Calculated properties

ZnCN2 (space group R-3m) by LDA (remark: doubtful: it includes the strain energy of another functional's geometry) -> ΔHf -0.19 eV atom⁻¹
SnSi4C3Ge2 (space group Imm2), sheet, thickness 1 layer by r2SCAN+rVV10 -> ΔHf 0.26 eV atom⁻¹
MoP (space group I41md) by r2SCAN -> ΔHf -0.67 eV atom⁻¹
SnGe2 (space group Imma) by LDA (remark: doubtful: it includes the strain energy of another functional's geometry) -> ΔHf 0.05 eV atom⁻¹
CuAgAl2STe3 (space group P1) by LDA -> ΔHf -0.41 eV atom⁻¹
Ba4Ir3RhSb4F4 (space group I-42m) by PET-MAD-S 1.6 (machine-learned potential) -> ΔHf -1.99 eV atom⁻¹
SbAsTe3 (space group C2/m) by optB86b-vdW (remark: doubtful: it includes the strain energy of another functional's geometry) -> ΔHf -0.04 eV atom⁻¹
CeTeCl (space group P4/nmm) by LDA (remark: doubtful: it includes the strain energy of another functional's geometry) -> ΔHf -1.81 eV atom⁻¹
Hf5MoN6 (space group P-62m) by r2SCAN -> ΔHf -1.62 eV atom⁻¹
LiBaBi (space group P4/nmm) by WC (remark: doubtful: it includes the strain energy of another functional's geometry) -> ΔHf -0.95 eV atom⁻¹
CdZn3S2Se2 (space group Cm) by r2SCAN+D4 -> ΔHf -0.89 eV atom⁻¹
CdSn5Te5S (space group Cm) by PBEsol -> ΔHf -0.30 eV atom⁻¹